Computed values

BeMnSiO4 (space group Pc) / r²SCAN+U / mass per unit volume 3.35 g cm⁻³
chalcopyrite manganese silicon phosphide / r2SCAN / mass per unit volume 3.08 g cm⁻³ / energy above the lowest-energy combination of other phases -21 meV atom⁻¹ / crystal binding energy relative to isolated atoms 4.06 eV/atom